Computed values

r2SCAN meta-GGA gives GeMgP2 (space group R-3m) a density of states within about 0.2 eV of the Fermi level of 0.439 states/eV per atom and a mean Fermi velocity of 5.704 10⁵ m/s.
r2SCAN meta-GGA gives AuPd (space group Pm-3m) (constrained to the PdCu lattice) a density of states within about 0.2 eV of the Fermi level of 0.485 states/eV per atom, a mean Fermi velocity of 6.072 10⁵ m/s, a shear modulus (Hill average) of 83.59 GPa, a Young's modulus (Hill average) of 236.5 GPa, an elastic constant C11 of 478.3 GPa and an elastic constant C12 of 452.9 GPa.